Simulation summary

cubic lithium tetracyanoborate (space group P-43m) was studied in HSE, where its magnetization M equals 0.00 Bohr magnetons per atom.

Within GGA-PBE, cubic Cs4Ag3SrF12 (space group Im-3) is found to have a calculated electronic band gap of 0.21 eV.

Within r²SCAN+U, monoclinic KVMoF6 (space group Cm) is found to have a magnetization M of 0.00 Bohr magnetons per atom.

Within r²SCAN, orthorhombic Zr2Ni3Rh3 (space group Pmmm) is found to have an average volume per atom of 14.1 Å³/atom.

Within r²SCAN, ThAsSe (space group P21/c) is found to have a magnetization M of 0.00 Bohr magnetons per atom.

monoclinic MnNbBr6 (space group C2) was studied in r²SCAN+U+rVV10, where its density ρ equals 4.45 g/cm³ and its decomposition energy ΔEd (compound minus competing phases) equals 37 meV atom⁻¹.

Within r²SCAN+rVV10, hexagonal sodium peroxide (space group P-62m) is found to have a magnetization M of 0.00 Bohr magnetons per atom.

Within r²SCAN, monoclinic CoV2Se4 (space group C2/m) is found to have a formation energy of -0.79 eV atom⁻¹.